Computed values

## aqueous cleavage of the Ti-N bond of Ti(NH2)3-NHTi(NH2)3 (a cluster model of a nitrogen-rich nitride of Ti) by water, 3 further explicit waters, in pure water, hydrolysis
ωB97M-V/C-PCM//B3LYP-D4 results
remark: this method missed its lab check; the change with temperature is unreliable; the metal has fewer neighbors than in many solids, so may react far more easily than its film; the metal may hold too few waters; ωB97M-V's barriers on metals are below measured ones; forms with a further bridge, which can be much lower, were left out
base-10 logarithm of the per-bond Eyring rate (s⁻¹) in neat water at 80 °C: 8.0
base-10 logarithm of the per-bond Eyring rate (s⁻¹) in neat water at 160 °C: 8.9